Q: What does GW (G₀W₀@r2SCAN) give for Ag6Si2O7 (C2/m)?
A: The computed E<sub>g</sub>^dir is 1.407 eV.

Task: estimate the DFT-HSE06 result for BaNi<sub>2</sub>Sb<sub>2</sub> (I4/mmm).
Answer: computed electronic band gap 0.0 eV

Q: What does DFT-PBEsol give for Pt<sub>4</sub>Au<sub>3</sub>Sn (I4/mmm)?
A: The density of states N(E) averaged over approximately E<sub>F</sub> ± 0.2 eV is 0.385 states/eV per atom, the Voigt–Reuss–Hill shear modulus is 43.97 GPa, the Hill-averaged Young's modulus is 123.4 GPa, the second-order elastic constant C<sub>11</sub> is 260.9 GPa, the second-order elastic constant C<sub>12</sub> is 172.3 GPa and the second-order elastic constant C<sub>13</sub> is 201.9 GPa.

Task: estimate the DFT-r2SCAN result for Mg<sub>2</sub>HgCdSe<sub>4</sub> (P31m).
Answer: formation energy -1.0 eV per atom

Task: estimate the DFT-r2SCAN result for La<sub>2</sub>Pd<sub>2</sub>Au<sub>3</sub> (C2/m) (under biaxial strain of +1.5% in the (010) plane).
Answer: density of states N(E) averaged over approximately E<sub>F</sub> ± 0.2 eV 0.413 states/eV per atom, strain-induced change in total energy 2.627 meV atom⁻¹ and average in-plane normal stress (+ tensile, − compressive) 1.274 GPa

Q: What does HSE06+D3(BJ) give for C<sub>4</sub>H<sub>12</sub>Br<sub>6</sub>O<sub>4</sub>Ta<sub>2</sub> (P-1) (under an applied pressure of 1 GPa) (remark: without LO-TO splitting)?
A: The highest Γ-point phonon frequency is 3205 cm-1.

Task: estimate the DFT-PBEsol result for Sr2NiO2ClI (I4mm).
Answer: formation energy -2.0 eV per atom

Task: estimate the DFT-r2SCAN result for Cr<sub>3</sub>NiP<sub>4</sub> (Cc).
Answer: density of states N(E) averaged over approximately E<sub>F</sub> ± 0.4 eV 0.432 states/eV per atom, degree of spin polarisation around E<sub>F</sub> -19.21 % and largest local magnetic moment (spin contribution) 1.969 Bohr magnetons

Task: estimate the r2SCAN+D3(BJ)-ATM+SOC result for K<sub>3</sub>Rb<sub>3</sub>H<sub>4</sub>F<sub>2</sub> (C2).
Answer: atomic volume 23 Å^3/atom

Q: What does DFT-HSE06 give for La<sub>2</sub>AsTe (P6<sub>3</sub>/mmc)?
A: The density of states N(E) averaged over approximately E<sub>F</sub> ± 0.2 eV is 0.438 states/eV per atom.

Task: estimate the DFT-HSE06 result for Cr<sub>2</sub>MoS<sub>2</sub>Se<sub>4</sub> (P3m1).
Answer: photon energy at which the absorption coefficient reaches 10 μm⁻¹ 1.556 eV, spectral reflectance at 589 nm 41.61 %, n(589 nm) 4.215, Im(ñ) at 589 nm 1.297, n(193 nm) 1.343 and Im(ñ) at 193 nm 2.129

Task: estimate the r2SCAN+D3(BJ) result for C2H4Sb4 (Cc) (at 1.5 GPa).
Answer: atomic volume 17 Å^3/atom

Q: What does optB88-vdW give for Ni<sub>3</sub>CuIn<sub>2</sub> (P3m1) (remark: doubtful: it includes the strain energy of another functional's geometry)?
A: The formation energy is 0.3 eV per atom.

Q: What does DFT-PBEsol give for Pt<sub>5</sub>Ru<sub>2</sub>Al<sub>7</sub> (Cmmm)?
A: The formation energy is -0.9 eV per atom.

Q: What does PET-OMAD-S (machine-learned potential) give for LaRu<sub>4</sub>Sb<sub>12</sub> (Im-3) (uniaxial [001] strain of -0.75%)?
A: The atomic volume is 23 Å^3/atom.

Q: What does DFT-PBEsol give for silver aluminum telluride (Pmn2<sub>1</sub>) (remark: doubtful: it relaxed to a cell whose proportions differ from the given one's by over 8%)?
A: The density of states N(E) averaged over approximately E<sub>F</sub> ± 0.4 eV is 0.066 states/eV per atom and the energy relative to the I-42d ordering is 71.76 meV atom⁻¹.

Task: estimate the DFT-r2SCAN result for FePtNiSi<sub>3</sub> (Pmm2).
Answer: density of states N(E) averaged over approximately E<sub>F</sub> ± 0.2 eV 0.613 states/eV per atom

Q: What does B1WC give for Ac4SiGeI4 (P2/m) (+2.4% biaxial strain in the (001) plane)?
A: The computed electronic band gap is 1.1 eV.

Task: estimate the DFT-r2SCAN result for B8 barium oxide (under biaxial strain of -2.4% in the (11-20) plane).
Answer: 50th-percentile optical transition energy 8.148 eV, strain-induced change in total energy 10.34 meV atom⁻¹ and average in-plane normal stress (+ tensile, − compressive) -3.151 GPa

Q: What does DFT (LDA) give for ScInS<sub>2</sub> (P6<sub>3</sub>/mmc)?
A: The directional harmonic mean hole mass ⟨1/m<sub>h</sub>*⟩⁻¹ is 0.283 m_0.

Q: What does DFT-PBEsol give for V3PbC (Cmcm)?
A: The atomic volume is 14 Å^3/atom.

Q: What does DFT-HSE06 give for NaZrPO5 (C2/c)?
A: The atomic volume is 13 Å^3/atom.

Q: What does DFT-PBEsol give for Pb2Cr3As2O2 (I-4m2) (-1% biaxial strain in the (001) plane)?
A: The net magnetic moment μ is 0.4 Bohr magnetons per atom.

Q: What does DFT-PBEsol give for AuAg4 (I4/m)?
A: The atomic volume is 17 Å^3/atom.